Within optB88-vdW on rev-vdW-DF2 geometries, an ordered monolayer of the carboxylic acid C12H24O2 (R-COOH → RCOO* + ½ H2, R = undecyl) on adsorbate-free Pt(111) surface (3.75 molecules/nm², 1 per cell) (remark: this kind of calculation missed its lab check; such changes were mostly too negative; noisy by about 0.05 eV) is found to have an overlayer-induced change in work function ΔW of -1.86 eV.
Within DFT (r2SCAN), Cl on Si's site near Si on Ni's site in NiSi (Pnma) (remark: not checked against measurements) is found to have a formation energy relative to that of off-center Cl on Ni's site of -0.25 eV.
Within DD-PBE0, interstitial H in amorphous In-Ga-Sn-Zn oxide (In:Ga:Sn:Zn = 2:1:1:2) (Fermi level at the conduction band minimum, against ½H2) (remark: a learned potential made the glass; not checked against measurements) is found to have a sample-to-sample standard deviation of the lowest-energy-site formation energy, charge state +1 of 0.21 eV and a standard deviation of the per-sample minimum formation energy over sites for q = -1 (non-hydride configurations excluded at q = -1) of 0.32 eV.
Zn diffusion along the Σ3 (111)[1-10] symmetric tilt grain boundary in fcc Cu was studied in DFT (r2SCAN) (remark: this method missed its lab check), where its E_m(Zn_Cu–V_Cu) along [1-10] equals 0.78 eV and its E_m(Zn_Cu–V_Cu) along [11-2] equals 0.78 eV.
the reaction CH3CH2I* → CH2CH2I* + H* on Ru(0001) precovered with 0.6 cymene per nm² (1.59 nm² cell, cymene: p-cymene) was studied in harmonic transition-state theory on r2SCAN+rVV10//rev-vdW-DF2 (remark: the same calculation in rev-vdW-DF2 missed its lab check on clean surfaces' barriers; any barrier to entering the layer is left out; the saddle is mainly another motion than the bond's breaking; may be too fast, as any rise to the separated fragments isn't counted; a reactant or product has no intact minimum; further bonds break past the saddle), where its decadic logarithm of the reactive sticking coefficient at 300 °C in the absence of blocking by the layer equals 0.0.
The band of the Si-O stretch of OH bonded to Hf and Si (one mode per cell) at the reacting site before the step O-HfCl3* + H2S → O-HfCl2(SH)* + HCl (earlier: HfCl4 binds at O-H and loses Cl as HCl) on low-cristobalite SiO2(101) (single-silanol coverage: 4.9 nm⁻²) (lateral cell size 1.6 nm²) was studied in rev-vdW-DF2 (remark: not checked against measurements; less sure, as it couples to atoms that were held), where its IR intensity per cell from the dynamic dipole normal to the surface equals 47 km/mol.
Within HISS, V_N near the Si2N2O/Si(001) interface (3-coordinated site (all Si) in amorphous Si2N2O, 2.4 Å away from interface 1) (remark: one site in one model; one charge is only metastable; the defect moves or rebonds away from this site; the same calculation in HSE06 missed its lab check) is found to have a thermodynamic transition level ε(+1/0) relative to the Si valence band maximum of 1.91 eV and a thermodynamic transition level ε(+1/-1) relative to the Si valence band maximum of 1.50 eV.
Within PW6B95-D3(BJ)//ωB97X-D3(BJ), the gas-phase conversion of ZrHF3 to ZrH2F2 via protonolysis by H2 with release of HF (remark: the same calculation in ωB97M-V missed its lab check on transition metals' reaction enthalpies) is found to have a reaction enthalpy ΔH_r (298 K) of 222.3 kJ/mol.
gaseous Hf(NHMe)(NMe2)3 (name: tris(dimethylamido)(methylamido)hafnium) was studied in ωB97M-V//ωB97X-D3(BJ) (remark: the ion is at best metastable), where its Hf-centred 5d character of the orbital holding the additional electron in the structurally relaxed anion equals 42 %, its Hf-centred 6s character of the orbital holding the additional electron in the structurally relaxed anion equals 23 %, its proportion of the added electron's orbital lying outside the occupied shells of the free atoms at the optimized anion geometry equals 22 % and its r.m.s. radius of the attached electron's orbital in the geometry-optimised anion equals 2.5 angstrom.
Within r2SCAN on HSE06 geometries, S_O in baddeleyite (ZrO2) (charge +1, spin 1/2, on the O site with 3 Zr at a mean 2.09 Å, about C1 symmetry, nucleus: O with 4 Zr at 2.18 to 2.28 Å, 2.86 Å from the atom with the most spin) (remark: this charge is never the stable one) is found to have a ¹⁷O C_Q of -0.66 MHz and a local spin population from Voronoi analysis of 0.051 electrons.
gaseous SiMe3(OMe) (name: methoxytrimethylsilane) was studied in G0W0@ωB97X-D3(BJ)//ωB97X-D3(BJ), where its ionization energy of occupied level 1, counted from the highest, degenerate levels grouped equals 10.2 eV, its ionization energy of occupied level 2, counted from the highest, degenerate levels grouped equals 10.7 eV, its ionization energy of occupied level 3, counted from the highest, degenerate levels grouped equals 11.6 eV, its ionization energy of occupied level 4, counted from the highest, degenerate levels grouped equals 11.7 eV, its ionization energy of occupied level 5, counted from the highest, degenerate levels grouped equals 13.7 eV and its ionization energy of occupied level 6, counted from the highest, degenerate levels grouped equals 13.8 eV.
The removal of one surface atom as H2O(g) on initially bare anatase TiO2(001) surface at an adsorbed HBr coverage of 7.0 nm⁻² (lateral cell area of 1.28 nm²) was studied in HSE06//r2SCAN+rVV10 (remark: not checked against measurements; a rebuilt layer, which a real surface needn't reach; an upper bound; the starting surface has a lower form), where its removal energy of the most easily removed site found, with surface species providing any ligands equals 0.92 eV.
Within r2SCAN+rVV10, wurtzite Al0.75Sc0.25N with As on 4.17% of the anion sites (stress-free, one quasi-random Al36Sc12N46As2 cell, uniform polarization reversal through the layered hexagonal structure) is found to have a transition-state volume per cation of 22.11 Å³, a c/a (TS) of 1.275 and a calculated bandgap (at the transition state) of 1.69 eV.
Au on Si's site next to interstitial Fe in diamond cubic Si (Fd-3m) (in its lowest form at each charge) was studied in DD-r2SCAN (remark: the spin is unsure), where its relaxation volume of the defect with charge 0 equals 7.2 Å³, its min. slope of formation energy vs. (001) biaxial tensile strain across orientational variants of the defect, charge 0 equals -168 meV/%, its largest (most positive or least negative) strain derivative of the formation energy among defect orientations, (001) biaxial tension, q = 0 equals 0 meV/%, its strain derivative of the defect formation energy for uniaxial stress along [110] (tensile strain positive), charge state 0, minimum over defect orientations equals -87 meV/% and its strain sensitivity of the defect formation energy under [110] uniaxial tensile stress, signed maximum over orientations (q = 0) equals 20 meV/%.
Within DFT (r2SCAN), a Zn atom (bonded to 3 O and 1 H; to 4 O without the defect; 1.80 Å from the defect) at an O vacancy holding one H (charge -1; as H on metal; the missing O was bonded to 1 In, 1 Ga and 2 Zn; nearest metals Ga at 1.9 Å, Zn at 2.1 Å, In at 2.4 Å, Zn at 2.6 Å and In at 3.3 Å) in amorphous 1:1:4 indium-gallium-zinc oxide (remark: such values missed their lab check; a learned potential made the glass; it may ionize in a larger cell; metals trap two of the electrons, and in HSE06 such forms are almost never as stable as charge +1) is found to have a ⁶⁷Zn quadrupolar coupling constant C_Q of -24.2 MHz and an asymmetry parameter of the nuclear quadrupole interaction of 0.81.
A surface Ga atom (bonded to 4 O; 0.7 Å below the adsorbate-free surface's top heavy atom) beside reacted H2S (split into SH (on Ga) and H (on O)) on pristine (010) facet of β-phase Ga2O3 (coverage 0.73 × 10¹⁴ cm⁻²) was studied in PBEsol ΔSCF on r2SCAN+rVV10 geometries (remark: its lab check passed, but had no case like this; the surface is metastable, as it has a lower form; its calibration, in a metal, may not carry over; other products may be lower), where its binding energy E_b of the gallium 2p3/2 level with respect to the vacuum level of the surface without adsorbates (calibrated to one measured line) equals 1123.84 eV.
O transfer to the surface (MoO2Cl2* → MoOCl2* + O*) on the Si-terminated (112) slab of tetragonal MoSi2 with a preadsorbed H layer of 7.3 atoms nm⁻² (simulation cell of 1.24 nm² in the surface plane) was studied in harmonic transition-state theory on RPBE//rev-vdW-DF2 (remark: the surface itself rearranges; the layer rearranges into a higher form than its reference, and a lower one may exist; an adsorbed state may be short-lived; it may split as it lands; may be too fast, as any rise to the separated fragments isn't counted), where its log10 of the forward rate coefficient in s⁻¹ at 200 °C equals 6.3, its log10 of the forward rate coefficient in s⁻¹ at 300 °C equals 7.6 and its log10 of the forward rate coefficient in s⁻¹ at 400 °C equals 8.4.
Within r2SCAN+rVV10, Rh_Ge in ordered GeSe0.75S0.25 (P-1) (ordered alloy, 2i site coordinated by 1 S and 2 Se, mean distance 2.53 Å) is found to have a nearest-neighbour distance d_NN of Rh (neighbour: S), charge +1 of 2.42 angstrom, a magnitude of the Rh displacement from its lattice site for defect charge +1 of 0.94 angstrom, a nearest-neighbour distance d_NN of Rh (neighbour: S), charge 0 of 2.47 angstrom, a magnitude of the Rh displacement from its lattice site for defect charge 0 of 0.91 angstrom, a nearest-neighbour distance d_NN of Rh (neighbour: Ge), charge -2 of 2.41 angstrom and a magnitude of the Rh displacement from its lattice site for defect charge -2 of 0.94 angstrom.
Within LAK on r2SCAN geometries, an O atom (bonded to 1 In and 2 Ga; to 2 In and 2 Ga without the defect; 2.48 Å from the defect) at interstitial H (charge -1; as a hydroxyl; nearest metals Ga at 2.4 Å, In at 2.4 Å, Ga at 2.5 Å, Zn at 2.6 Å and Ga at 2.7 Å) in amorphous 1:4:1 indium-gallium-zinc oxide (remark: such values missed their lab check; a learned potential made the glass; metals trap two of the electrons, and in HSE06 such forms are almost never as stable as charge +1) is found to have a ¹⁷O quadrupole coupling C_Q (eQV_zz/h) of 4.59 MHz.
the gas-phase reaction WCl2(NMe2)4 → WCl2(NMe2)3 + NMe2 was studied in a collision-limit estimate on ωB97M-V//PBE0-D3(BJ) (remark: not checked against measurements), where its log₁₀ of the upper-bound high-pressure-limit rate coefficient in s⁻¹ at 200 °C equals 2.1.
Within harmonic transition-state theory on optB88-vdW//rev-vdW-DF2, the reaction MoH2Cp2* → MoHCp2* + H* on Mo(111) (remark: the same calculation in rev-vdW-DF2 missed its lab check on barriers; an adsorbate's ring lies on the surface, and has nearly left its metal; it probably has a faster way to split) is found to have a log10 of the forward rate coefficient in s⁻¹ at 200 °C of 13.0, a log10 of the forward rate coefficient in s⁻¹ at 300 °C of 13.0, a log10 of the forward rate coefficient in s⁻¹ at 400 °C of 13.1 and a base-10 logarithm of the per-site reverse rate constant in s⁻¹ at 300 °C and unit coverages of 12.0.
Within DD-PBE0 on HSE06 geometries, Rh on Ti's site in tetragonal SrTiO3 (I4/mcm) (charge +1, spin 1, about C1 symmetry, nucleus: Sr with 12 O at 2.66 to 2.86 Å, 3.38 Å from the atom with the most spin) (remark: some of the distortion may be the host's own) is found to have a ⁸⁷Sr quadrupolar coupling constant C_Q of 6.55 MHz and a local spin population from Voronoi analysis of 0.002 electrons.
Within r2SCAN+rVV10, the reaction Si-N + HBr → Si-Br + H-N of one molecule with one Si-N bond in a-SiOCN containing 11 at.% H (Si40O40N18C10H14 cell) (at one 1.74 Å bond picked as typical, with the attacked Si bonded to 3 O and 1 N, and the leaving N to 1 H and 2 Si at angles of 107° and 139° to the bond, with the molecule beside it, before it reacts) (remark: the glass is a bond-switching model) is found to have a partial charge of the attacked silicon from Bader analysis of 3.22 e, a leaving N Bader charge of -1.96 e, a Bader charge of the bromine from the molecule of -0.24 e and a Bader charge of the transferred hydrogen of 0.25 e.
CH3CH2I(ad) → CH2CH2I(ad) + H(ad) on Cp/Ir(111) (Cp precoverage 1.9 × 10¹⁴ cm⁻²) (simulation cell of 1.61 nm² in the surface plane) was studied in r2SCAN+rVV10//rev-vdW-DF2 (remark: the same calculation in rev-vdW-DF2 missed its lab check on clean surfaces' barriers; the layer has a lower arrangement that the search missed; further bonds break past the saddle), where its reaction barrier measured from the adsorbed reactant equals 0.26 eV and its activation energy of the reverse reaction from the separately adsorbed products equals 0.58 eV.